{"formula": "gaseous GeH2", "case": "name: germylene", "xc": "binary-encounter-Bethe (BEB) theory on G0W0 levels//ωB97X-D3(BJ)", "remark": "not checked against measurements", "energy of the electron-impact ionisation cross-section maximum [eV]": 51}